Calculated properties

We ran r2SCAN+rVV10 on HNMe2 adsorbed on a free monolayer of MoSe2 (coverage 0.66 per nm², intact) and found that its shortest nonbonded distance from adsorbate N to surface Se is 3.24 Å.
We ran binary-encounter-Bethe (BEB) theory on G0W0 levels//ωB97X-D3(BJ) on gaseous MgCp(NCO) (name: (cyclopentadienyl)(isocyanato)magnesium) (remark: not checked against measurements) and found that its total electron-impact ionization cross section at 10 eV is 0.165 Å², its total electron-impact ionization cross section at 12 eV is 1.11 Å², its total electron-impact ionization cross section at 15 eV is 2.80 Å², its total electron-impact ionization cross section at 20 eV is 6.70 Å², its total electron-impact ionization cross section at 30 eV is 12.5 Å² and its total electron-impact ionization cross section at 50 eV is 17.4 Å².
When Zn at the Si position in 3C-carborundum [F-43m] (3C polytype, charge +1, spin 3/2, about Td symmetry, nucleus: C with 3 Si at 1.87 Å and 1 Zn at 2.07 Å, with the most spin, mean of 4 alike) is calculated with DD-PBE0 on HSE06 geometries, the isotropic ¹³C hyperfine coupling a is 9.91 MHz, the axial ¹³C hyperfine coupling b (A∥ = a + 2b) is 11.6 MHz and the net spin on the atom (in its Voronoi cell) is 0.407 electrons.
When the band of the bend of CH bonded to two C and Ru (mixed with the C-C stretch of CH bonded to two C and Ru; C-C stretch of CH2 bonded to two C; the highest in wavenumber of 6 such; one mode per cell) at the reacting site after the step Ru(EtCp)2 → C14H17Ru* + H* (Ru(EtCp)2 dissociates at a C-H bond of an ethyl's CH3) on (2×2)-O/Ir(111), 0.25 ML in fcc hollow sites (1.0 nm² cell) is calculated with DFT-PBEsol (remark: not checked against measurements; the product may have lower forms), the infrared intensity (per cell, field normal to the surface) is 0.6 km/mol.
We ran DFT (LDA) on a bilayer of WSiGeN4 (N-Si-N-W-N-Ge-N from the bottom) on WSi2N4 in AbBcBbA CaAbAaC stacking (sites lettered from the bottom, anions in capitals, strained to a common lattice) (remark: not checked against measurements) and found that its energy relative to AbBcBbA BcCaCcB stacking is 0.03 meV per unit cell, its interlayer spacing between the facing atomic planes is 2.996 Å, its electrostatic potential step (vacuum above minus below) is -692.5 mV, its interlayer shear mode of rigid layers is 14.1 cm-1 and its interlayer breathing mode of rigid layers is 22.7 cm-1.
We ran HSE06 on r2SCAN geometries on cubic SrTiO3 (Pm-3m) with Cl/(Cl+O) = 4.17% (2.1×10²¹ cm⁻³) (periodic array of neutral dopants, at the undoped r2SCAN lattice, no spin-orbit coupling) (remark: not checked against measurements; forms that distort the whole host were lower) and found that its Fermi level above the conduction band edge (undoped host with as many electrons in rigid bands) is 0.242 eV and its density of states at the Fermi level (undoped host with as many electrons in rigid bands) is 1.5e+22 per eV per cm³.
When a Zn atom (bonded to 4 O; 2.75 Å from the defect) at interstitial H (charge -1; as H on metal; nearest metals Zn at 1.7 Å, Ga at 1.7 Å, Ga at 2.7 Å, Zn at 2.8 Å and Zn at 3.1 Å) in amorphous gallium zinc oxide with an atomic Ga:Zn ratio of 1:2 is calculated with LAK on r2SCAN geometries (remark: such values missed their lab check; a learned potential made the glass; usually not the lowest form at this charge), the quadrupole coupling C_Q of ⁶⁷Zn is -20.1 MHz.
When a Ga atom (bonded to 5 O; to 4 O without the defect; 3.29 Å from the defect) at an O vacancy (charge +2; the missing O was bonded to 2 Ga and 1 Zn; nearest metals Ga at 1.9 Å, Ga at 2.0 Å, Zn at 2.0 Å, Zn at 3.2 Å and Ga at 3.3 Å) in amorphous gallium zinc oxide with an atomic Ga:Zn ratio of 2:1 is calculated with DFT-r2SCAN (remark: such values missed their lab check; a learned potential made the glass; includes a lasting rearrangement of the glass), the quadrupole coupling C_Q of ⁷¹Ga is -10.9 MHz and the field-gradient asymmetry η is 0.80.